Computed values

formula & symmetry & functional & remark & formation energy [eV/atom] \\
\hline
monoclinic ordered ZnAl0.5In0.5NO & Pc & PBEsol+D3 & - & -1.25 \\
rhombohedral Na2HfI6 & R-3 & r2SCAN+D3(BJ) & - & -1.50 \\
tetragonal ordered Hf0.2Zr0.8Zn & P4/mmm & DFT (r2SCAN) & - & -0.31 \\
monoclinic FeCu3Sb4Te4 & Pm & SOGGA & not the ground state & 0.11 \\